When a single Cu adatom on Cu(100) with Sb in a quarter of its top layer is calculated with RPBE (remark: not checked against measurements; the adatom is metastable, as it's lower once it enters or rearranges the surface; the added element's arrangement is assumed), the surface migration energy by the hopping mechanism, easiest direction is 0.340 eV and the Ea for exchange with a surface atom is 0.166 eV.
We ran r2SCAN+rVV10 on a single Ru adatom on a coherently strained Pd bilayer on a substrate of Mo(110) (remark: not checked against measurements; the adatom is metastable, as it's lower once it enters or rearranges the surface; the adatom is partly embedded, or the surface buckles under it; probably depends on the cell's size; the added element's arrangement is assumed) and found that its surface migration energy by the hopping mechanism, easiest direction is 0.781 eV and its Ea for exchange with a surface atom is 0.701 eV.
When isolated Mo_ad on Ru(0001) with a 1/4 ML Cl adlayer is calculated with RPBE (remark: not checked against measurements; it has partly or wholly broken a bond of the surface; probably depends on the cell's size; the added element's arrangement is assumed), the surface migration energy by the hopping mechanism, easiest direction is 0.923 eV.
We ran PBEsol on a single Ir adatom on Ir(111) (remark: the same calculation in r2SCAN+rVV10 missed its lab check on barriers) and found that its surface migration energy by the hopping mechanism, easiest direction is 0.399 eV.
When a lone W adatom on an Ta-doped W(110) surface (1/4 of top-layer sites substituted) is calculated with PBEsol (remark: not checked against measurements; the added element's arrangement is assumed), the surface migration energy by the hopping mechanism, easiest direction is 1.582 eV.
We ran r2SCAN+rVV10 on a single Co adatom on Ta(110) with In in a quarter of its top layer (remark: not checked against measurements; functionals disagree on its spin; the added element's arrangement is assumed) and found that its surface migration energy by the hopping mechanism, easiest direction is 1.010 eV and its Ea for exchange with a surface atom is 0.907 eV.
We ran r2SCAN+rVV10 on one Ag adatom on O/TiN(111) (θ_O = 1 ML, O on the sites of the next N layer) (remark: this method missed its lab check on barriers; an idealized termination) and found that its surface migration energy by the hopping mechanism, easiest direction is 0.079 eV.
When isolated Cu_ad on Co(0001) with a 1/4 ML S adlayer is calculated with r2SCAN+rVV10 (remark: not checked against measurements; the added element's arrangement is assumed), the surface migration energy by the hopping mechanism, easiest direction is 0.648 eV.
When a lone Rh adatom on an Sb-doped Rh(111) surface (1/4 of top-layer sites substituted) is calculated with RPBE (remark: not checked against measurements; the added element's arrangement is assumed), the surface migration energy by the hopping mechanism, easiest direction is 0.135 eV.